Ta<sub>2</sub>SiO<sub>7</sub> (space group C2/c) was studied in HSE, where its theoretical minimum direct band gap equals 5.20 eV and its theoretical band gap including spin-orbit coupling equals 5.15 eV.
A (102)-oriented surface of nickel sulphide (space group P4<sub>2</sub>/m) (without spin polarization) was studied in r²SCAN, where its surface energy γ equals 0.91 J/m².
Within r²SCAN, a (0001)-oriented surface of Cu<sub>5</sub>Ir<sub>9</sub>Ni<sub>4</sub>Mg<sub>2</sub> (space group R3m) is found to have a surface energy γ of 1.72 J/m².
Within r²SCAN, Mn2Si (space group I4/mmm) is found to have a shear modulus G of 90 GPa and a modulus of elasticity of 215 GPa.
rhombohedral calcium monouranate was studied in DD-r²SCANH with spin-orbit coupling, where its bandgap difference (lowest direct − fundamental, DD-r2SCANH) equals 0.29 eV.
Within r²SCAN, a (111)-oriented surface of Bi<sub>8</sub>ZnNi<sub>7</sub>Mg<sub>8</sub> (space group F-43m) (remark: on the Mg side of (111), next to Mg and Ni) is found to have a r2SCAN dissociative adsorption energy of H<sub>2</sub> (adjacent fragments) of -0.75 eV.
RuSn<sub>2</sub>CaBa<sub>3</sub>O<sub>10</sub> (space group P-1) was studied in r²SCAN, where its formation energy from the elements equals -2.37 eV/atom.
Within r²SCAN, a (109)-oriented surface of Au<sub>2</sub>Co<sub>3</sub>Ta<sub>4</sub> (space group I4/mmm) is found to have an electron work function of 4.79 eV.
Within r²SCAN+U+rVV10, ordered Na<sub>0.4</sub>Li<sub>0.6</sub>FeO<sub>2</sub> (space group Pna2<sub>1</sub>) is found to have a mass per unit volume of 3.54 g/cm³ and a decomposition energy (negative if stable) of 38 meV atom⁻¹.
Within r²SCAN+rVV10, HfCr<sub>2</sub>O<sub>8</sub> (space group P-3m1) is found to have a theoretical electronic band gap of 2.35 eV.
Ga<sub>5</sub>Cu<sub>2</sub>Ni<sub>3</sub> (space group P4/mmm) was studied in r²SCAN, where its mean atomic volume equals 12.4 Å3/atom.
Within r²SCANh, PdGe<sub>11</sub>O<sub>24</sub> (space group P1) is found to have a theoretical electronic band gap of 3.30 eV.
Within r²SCAN, the (102) surface of chalcopyrite ZnSnN2 (space group I-42d) is found to have a surface energy γ of 1.76 J/m².
O1-nickel(IV) oxide was studied in r²SCAN+U+rVV10, where its mass per unit volume equals 5.21 g/cm³ and its decomposition energy (negative if stable) equals 156 meV atom⁻¹.
A (131)-oriented surface of Pt<sub>3</sub>Co<sub>2</sub>Mn (space group Cmmm) (slab: large) was studied in r²SCAN, where its oxygen adsorption energy calculated with the r²SCAN functional equals -0.02 eV.
A (001)-oriented surface of Al<sub>4</sub>Y<sub>4</sub>O<sub>11</sub> (space group P1) was studied in r²SCAN (remark: may be polar), where its surface energy γ equals 1.79 J/m².
Within r²SCAN, Ni<sub>4</sub>CuCa<sub>3</sub>Sr<sub>3</sub>O<sub>15</sub> (space group P1) is found to have a formation energy from the elements of -2.00 eV/atom.
ZnHfAs<sub>2</sub> (space group I-42d) was studied in HSE, where its total magnetic moment per atom equals 0.00 μB/atom.
The H interstitial in Sn<sub>3</sub>O<sub>2</sub>F<sub>2</sub> (space group Cmc2<sub>1</sub>) was studied in the study of a defect (r²SCAN+rVV10, against HSE06's band edges), where its defect formation energy at mid-gap under the most favorable growth conditions equals 1.48 eV.
Within BEEF-vdW, on RPBE's structures, the (001) surface of PbLa2Sb2Te3 (space group P4/nmm) (slab: large) is found to have a BEEF-vdW oxygen adsorption energy E<sub>ads</sub> of 0.45 eV.
CoCaGe (space group P4/nmm) was studied in r²SCAN, where its largest site-resolved magnetic moment equals 1.30 μB, its μ<sub>0M</sub> equals 0.00 T, its magnitude of the spin polarization at the Fermi level equals 0.00 % and its energy of the lowest non-ferromagnetic order relative to the ferromagnetic state equals -52 meV per magnetic atom.
Within r²SCAN, Nd2NiGeO6 (space group P21/c, no. 14) (remark: 4f levels left out) is found to have a theoretical minimum direct band gap of 2.70 eV.
Th2Te3 (space group I4/mmm) was studied in rev-vdW-DF2, where its formation energy from the elements equals -1.12 eV/atom.
Ca<sub>15</sub>Ge<sub>8</sub>SiO<sub>32</sub> (space group P1) (element: Ge) was studied in r²SCAN, with a core hole, where its mean Ge 3d5/2 BE (with core hole) equals 29.50 eV and its largest Ge 3d5/2 core-level shift between any two sites equals 0.93 eV.
ThPd<sub>2</sub>La<sub>4</sub>Te<sub>8</sub> (space group P2) was studied in r²SCAN+rVV10, where its bulk modulus B equals 54 GPa.
Within DFT-LDA, the (131) surface of Pt4Si (space group Cmmm) is found to have a surface energy γ of 1.89 J/m².
Within r²SCAN, a dilute O solute in Nb3C2 (space group Fddd) is found to have a solution energy of O on the C site of -3.17 eV, a solution energy of O on the C site at saturation of 0.98 eV and a ΔV per O-for-C substitution of -1.6 Å^3.
Zn<sub>2</sub>Cd<sub>2</sub>PSeSBr (space group P2<sub>1</sub>) was studied in r²SCAN, where its bulk modulus B equals 51 GPa.
Within r²SCAN, NiMn (space group P4/nmm) is found to have a largest site-resolved magnetic moment of 3.51 μB, a μ<sub>0M</sub> of 0.00 T, a magnitude of the spin polarization at the Fermi level of 0.00 % and an energy of the lowest non-ferromagnetic order relative to the ferromagnetic state of -141 meV per magnetic atom.
Within GGA-PBEsol, AlMnSi (space group P4/nmm) is found to have a bulk modulus B of 180 GPa.
Within r²SCAN, a (011)-oriented surface of BeLi<sub>2</sub>SiSe<sub>4</sub> (space group Pc) is found to have a surface energy γ of 0.35 J/m².
Within r²SCAN+rVV10, Hg<sub>3</sub>BF<sub>4</sub>AsTe (space group P3m1) is found to have a total magnetic moment per atom of 0.00 μB/atom.